Calculated properties

[ωB97M-V//ωB97X-D3(BJ)] IrH(CO)₄ + CH₃ → Ir(CO)₄ + CH₄ (abstraction, gas phase) (remark: this method missed its lab check on transition metals' reaction enthalpies; strong spin-orbit coupling is left out): reaction enthalpy at 298 K = -126.1 kJ/mol, Gibbs energy of reaction at 100 °C and 1 bar = -122.3 kJ/mol, Gibbs energy of reaction at 200 °C and 1 bar = -120.9 kJ/mol, Gibbs energy of reaction at 300 °C and 1 bar = -119.2 kJ/mol, Gibbs energy of reaction at 400 °C and 1 bar = -117.4 kJ/mol
[r2SCAN-D4//PBE0-D3(BJ)] gas-phase reaction SiMe3(NEt2) + NH3 → SiMe2(NH2)(NEt2) + CH4: reaction enthalpy at 298 K = -67.2 kJ/mol